Computed values

single molybdenum adatom on Cu(100) whose surface layer is a quarter Co
functional: PBEsol
remark: functionals disagree on its spin; the added element's arrangement is assumed
energy change on exchange with a top-layer atom: -0.391 eV

a single Mo adatom on one layer of pseudomorphic Ru on Mo(110)
functional: r2SCAN+rVV10
remark: the added element's arrangement is assumed
energy change on exchange with a top-layer atom: 0.309 eV

a single Mo adatom on Co(0001) with Ge in a quarter of its top layer
functional: RPBE
remark: functionals disagree on its spin; the added element's arrangement is assumed
energy change on exchange with a top-layer atom: -1.568 eV

Ru monomer on Rh(110)
functional: PBEsol
remark: functionals disagree on its spin
energy change on exchange with a top-layer atom: -0.400 eV

Mo monomer on a monolayer of Pt strained pseudomorphically to W(110)
functional: r2SCAN+rVV10
remark: functionals disagree on its spin; the added element's arrangement is assumed
energy change on exchange with a top-layer atom: -1.339 eV